| formula | space group | case | method | remark | result |
|---|---|---|---|---|---|
| Ga1 Ni4 Pt4 | - | (100)-oriented slab, approximately 8 Å thick, indexed in the ordered unit cell, with Au on the outermost Ni sites | HSE06 hybrid DFT | - | WF 4.93 eV |
| C2 Ta1 Ti1 | No. 164 | (10-10) face, 8.9 Å slab | r2SCAN meta-GGA | - | average nearest-neighbor distance 2.070 Å; z_max − z_min of the slab's atomic positions 7.790 Å; minimum atomic pair distance r_min 1.991 Å |
| Ni4 P4 Ta5 | No. 2 | neutral vacancy on the tantalum sublattice (11-fold site), 26-atom supercell, referenced to the pure elements | optB86b-vdW | doubtful: it includes the strain energy of another functional's geometry | defect formation energy 2.14 eV |
| Ba3 O1 Sn1 | No. 74 | neutral vacancy on the barium sublattice (13-fold site), 30-atom supercell, referenced to the pure elements | r²SCAN+rVV10 | - | defect formation energy 2.13 eV |
| Al2 Cr1 | No. 141 | - | r2SCAN meta-GGA | - | average volume per atom 14.7 A^3/atom |
| Ge3 Si1 | No. 6 | - | DD-PBE0+SOC | - | calculated widest band gap in the vicinity of the Fermi level 0.551 eV; calculated energy of the lowest unoccupied state relative to the highest occupied state 0.551 eV |
| Pt1 S2 Sn1 Te2 | No. 6 | - | r²SCAN+rVV10 | doubtful: it includes the strain energy of another functional's geometry | formation energy from the elements -0.35 eV per atom |
| Cl6 Na2 Pb1 Sr1 | No. 146 | neutral sodium antisite on the strontium site, 40-atom supercell, referenced to the pure elements | DFT (PBEsol) | - | defect formation energy 4.45 eV |
| Cu2 Mg1 O8 P2 | No. 1 | neutral phosphorus interstitial, simulation box of 26 atoms | AM05 | - | total spin moment ms of the cell 1.002 μB; maximum spin magnetic moment on a single atom 0.386 μB |
| Al1 Be1 La3 S7 | No. 173 | bismuth-for-sulfur substitution (site 1 of 3), sublattice concentration 1/28 | DFT (PBEsol) | - | substitution energy 4.43 eV |
| Br2 Cl4 Rb2 Zr1 | No. 12 | - | DFT (PBEsol) | doubtful | me* 1.72 m0 |
| Mg3AgIn | Pm-3m | neutral Mg vacancy (14-fold site), 30-atom cell | r2SCAN meta-GGA | - | DOS within ~0.4 eV of EF 0.318 states/eV per atom |